Computed values

C2H2 adsorbed on bare W(110), coverage 0.88 per nm², intact
functional: r2SCAN+rVV10
surface deformation energy: 0.11 eV
adsorbate contribution to the deformation energy: 3.75 eV
interaction term of the adsorption energy, with adsorbate and surface in their deformed geometries: -8.85 eV
nonlocal dispersion contribution to the adsorption energy: -0.29 eV
adsorption-induced change in zero-point energy: 0.07 eV
highest harmonic vibrational frequency of the adsorbate: 3037 cm^-1

SiCl2 adsorbed on fluorinated monoclinic HfO2(-111), with 18.3 F per nm², coverage 0.76 per nm², intact
functional: r2SCAN+rVV10
remark: the surface is metastable, as it has a lower form
surface deformation energy: 0.21 eV
adsorbate contribution to the deformation energy: 0.07 eV
interaction term of the adsorption energy, with adsorbate and surface in their deformed geometries: -0.82 eV
nonlocal dispersion contribution to the adsorption energy: -0.29 eV
adsorption-induced change in zero-point energy: 0.03 eV
highest harmonic vibrational frequency of the adsorbate: 490 cm^-1

WOCl₄ adsorbed on the hydroxylated monoclinic ZrO₂ (1̄11) surface (4.5 bridging OH/nm²), molecularly adsorbed at 0.75 per nm²
functional: r2SCAN+rVV10
remark: a bond of the surface opens
surface deformation energy: 2.05 eV
adsorbate contribution to the deformation energy: 3.65 eV
interaction term of the adsorption energy, with adsorbate and surface in their deformed geometries: -8.28 eV
nonlocal dispersion contribution to the adsorption energy: -0.62 eV
adsorption-induced change in zero-point energy: 0.03 eV
highest harmonic vibrational frequency of the adsorbate: 983 cm^-1

MeNH2 adsorbed on bare Rh(111), molecularly adsorbed at 1.01 per nm²
functional: r2SCAN+rVV10
surface deformation energy: 0.07 eV
adsorbate contribution to the deformation energy: 0.02 eV
interaction term of the adsorption energy, with adsorbate and surface in their deformed geometries: -1.59 eV
nonlocal dispersion contribution to the adsorption energy: -0.29 eV

atomic F adsorbed on Si(111), with one CH3 on each top Si atom, adsorbate surface density 0.87 × 10¹⁸ m⁻²
functional: r2SCAN+rVV10
remark: a bond of the surface opens
surface deformation energy: 2.20 eV
interaction term of the adsorption energy, with adsorbate and surface in their deformed geometries: -5.16 eV
nonlocal dispersion contribution to the adsorption energy: -0.10 eV
adsorption-induced change in zero-point energy: 0.07 eV
highest harmonic vibrational frequency of the adsorbate: 692 cm^-1

1,2,4-triazole adsorbed on Mo(110), with half a layer of O in threefold hollows (2×1), molecularly adsorbed at 0.89 per nm²
functional: r2SCAN+rVV10
surface deformation energy: 0.26 eV
adsorbate contribution to the deformation energy: 0.05 eV
interaction term of the adsorption energy, with adsorbate and surface in their deformed geometries: -1.69 eV
nonlocal dispersion contribution to the adsorption energy: -0.37 eV

Zr(NEtMe)4 adsorbed on bare bixbyite Y2O3(111), coverage 0.52 per nm², intact
functional: r2SCAN+rVV10
surface deformation energy: 0.50 eV
adsorbate contribution to the deformation energy: 1.39 eV
interaction term of the adsorption energy, with adsorbate and surface in their deformed geometries: -5.24 eV
nonlocal dispersion contribution to the adsorption energy: -1.10 eV

Ru(acac)3 adsorbed on Ru(0001), with a quarter layer of O in hcp hollows (2×2), molecularly adsorbed at 0.57 per nm²
functional: r2SCAN+rVV10
remark: partly dissociated, with a bond stretched by over 18%
surface deformation energy: 0.23 eV
adsorbate contribution to the deformation energy: 3.05 eV
interaction term of the adsorption energy, with adsorbate and surface in their deformed geometries: -5.73 eV
nonlocal dispersion contribution to the adsorption energy: -1.74 eV